Calculated properties

compound	case	method	remark	peak position of the electron-impact ionization cross section [eV]
gaseous SeCl(NCO)	name: chloro(isocyanato)selenium	binary-encounter-Bethe (BEB) theory on G0W0 levels//ωB97X-D3(BJ)	not checked against measurements	76